Simulation summary

amorphous SiO$_{2}$ film on amorphous InGaZnO$_{4}$, O atom (bonded to 2 Zn at 1.94 to 2.06 Å, 1 Ga at 1.97 Å and 1 In at 2.14 Å; 2.8 Å from the defect's centre; 3.4 Å into the amorphous InGaZnO4 from the interface) at an O vacancy with added N (charge -1; 0.9 Å into the amorphous InGaZnO4 from the interface) in a stack by HSE06 ΔSCF (remark: atoms' shifts narrowly missed their lab check; one small model of the interface) => core-level O 1s binding-energy shift (relative to the mean line inside the amorphous InGaZnO4 without the defect) -0.59 eV
Cu (Fm-3m), cleavage through a sheet of Sn on Cu sites in the (111) plane, 6.03 Sn per nm² or 1 per 3 primitive cells of the plane, neutral cell, cut between atomic planes 2.06 Å apart by r2SCAN meta-GGA (remark: not checked against measurements) => relaxed work of separation (both faces together) 1.685 J/m²
monoclinic ZrO2 (P21/c), Ti on Zr's site next to a vacancy of O, charge -1, spin 1/2, on the O site with 3 Zr at a mean 2.09 Å, about C1 symmetry, nucleus: O with 2 Zr at 2.03 to 2.05 Å and 1 Ti at 2.06 Å, 2.06 Å from the atom with the most spin by r2SCAN on HSE06 geometries (remark: in a test radical the isotropic part was over 25% off the all-electron value) => isotropic ¹⁷O hyperfine coupling a 4.76 MHz, axial ¹⁷O hyperfine coupling b (A∥ = a + 2b) -1.72 MHz
amorphous NbN with one Nb atom replaced by B, unweighted average over sites by RPBE on r2SCAN geometries (remark: not checked against measurements; a learned potential made the glass; some hops differ from the host atom's; only 2 sites gave a value; sites were chosen for an easy hop of the host's atom) => binding energy to a neighbouring Nb vacancy (positive if they attract) 0.01 eV, activation energy of the vacancy hop relative to Nb's own (barrier difference less binding) -0.89 eV
AlRh (Pm$\bar{3}$m, cubic), Pt diffusion by exchange with a vacancy, on the Al sublattice, in a pair with one Al vacancy by RPBE on r2SCAN geometries (remark: not checked against measurements; an upper bound; activation energies built on it missed their lab check) => migration barrier (in all three dimensions) 2.29 eV, top of the highest hop in which the guest moves (above the lowest guest-vacancy pair) 1.39 eV
ligand exchange reaction [Pt(NH$_{2}$OH)(H$_{2}$O)$_{3}$]²⁺ + NH$_{2}$OH → [Pt(NH$_{2}$OH)$_{2}$(H$_{2}$O)$_{2}$]²⁺ + H$_{2}$O in water, ligand, in any protonation state: hydroxylamine by r2SCAN-D4/SMD//B3LYP-D4 with 12 explicit outer waters (remark: the same calculation in ωB97M-V/SMD missed its lab check; the method's mean absolute error on like measurements is 2.9 log units) => log10 of the binding constant at 25 °C 9.6
AlN in the flat-layer P6_3/mmc-type hexagonal structure (planarity imposed), with Ca on 8.33% and Ti on 8.33% of cation sites, pinned to the wurtzite polymorph's (0001) surface mesh, biaxial in-plane strain of +3%, cation disorder from a single Al$_{40}$Ca$_{4}$Ti$_{4}$N$_{48}$ SQS by r2SCAN+rVV10 => volume per cation site 20.12 Å³, c/a ratio 1.322, mean in-plane stress (positive if tensile) -11.9 GPa
reaction Rh(MeCp)(chd)* → Rh(cyclo[C(CH2)CHCHCHCH])(chd)* + H* on Rh(211) precovered with 7.3 CO per nm², 1.78 nm² cell, chd: 1,3-cyclohexadiene by optB88-vdW//rev-vdW-DF2 (remark: the same calculation in rev-vdW-DF2 missed its lab check on clean surfaces' barriers; the barrier may be too high, as the path starts above the reactants' lowest state) => activation barrier from the adsorbed reactant 0.50 eV, energy of the transition state relative to the gas-phase reactant -2.06 eV, energy of the transition state less that on the clean surface, both relative to the gas 0.46 eV